Calculated properties

[r2SCAN] monoclinic ordered Ta0.5Nb0.5O2 [No. 4]: average discharge voltage to a 0.05 V cutoff vs. Li metal = 0.81 V, gravimetric Li capacity (0.05 V lower cut-off) = 635 mAh/g, volumetric change when discharged against lithium to a 0.05 V cut-off = 88 %
[r2SCAN] monoclinic Mn3VP4 [No. 6]: average discharge voltage to a 0.05 V cutoff vs. Li metal = 0.67 V, gravimetric Li capacity (0.05 V lower cut-off) = 947 mAh/g, volumetric change when discharged against lithium to a 0.05 V cut-off = 173 %
[r2SCAN] tetragonal Nb2ScO6 [No. 136]: average discharge voltage to a 0.05 V cutoff vs. Li metal = 0.92 V, gravimetric Li capacity (0.05 V lower cut-off) = 738 mAh/g, volumetric change when discharged against lithium to a 0.05 V cut-off = 61 %
[r2SCAN] thiospinel CuTi2S4 [Fd-3m]: average discharge voltage to a 0.05 V cutoff vs. Li metal = 1.12 V, gravimetric Li capacity (0.05 V lower cut-off) = 746 mAh/g, volumetric change when discharged against lithium to a 0.05 V cut-off = 84 %